Simulation summary

At the r2SCAN level, Ba2ScHO3 in I4mm shows an electron effective mass for density of states calculations of 0.69 m_0, an effective density of states in the conduction band at 300 K of 1.4e+19 per cm³, an energy difference between the first and second conduction bands of 0.35 eV, a m_h* of 2.7 m_0, a density-of-states mass m_d* for holes of 9.9 m_0 and an effective valence band density of states (300 K) of 7.8e+20 per cm³. According to r2SCAN, ScZrS2 in R3m has a nearest-neighbour Sc–S distance of 2.58 Å and a nearest-neighbour Zr–S distance of 2.62 Å. At the r²SCAN+rVV10 level, C17H19NO2 in P21 shows an elastic stiffness constant C11 of 16.7 GPa, an elastic stiffness constant C12 of 9.1 GPa, an elastic stiffness constant C13 of 8.9 GPa, an elastic stiffness constant C22 of 17.3 GPa, an elastic stiffness constant C23 of 9.3 GPa and an elastic stiffness constant C33 of 19.3 GPa. At the r2SCAN level, Y2Cd3Pb3 in Pmmm shows a principal EFG component V_zz at the Y site of 1.58 ×10²¹ V/m² and a η of the EFG at Y of 0.19. At the r²SCAN+rVV10 level, EuBrCl in Pnma shows a europium site moment of 6.88 μB. According to r2SCAN, Pd8Cu in I4/mmm has a K of 180 GPa. At the r2SCAN level, Ni3Ir3Ga2 in Pmmm shows an avg. Bader vol. (Ni) of 10.3 Å3, an avg. Bader vol. (Ir) of 17.1 Å3 and an avg. Bader vol. (Ga) of 9.8 Å3. According to r2SCAN, La2SnO2 in I4/mmm has a wavelength of the dip in R(λ) of 580 nm and a reflectance at the dip minimum of 10 %.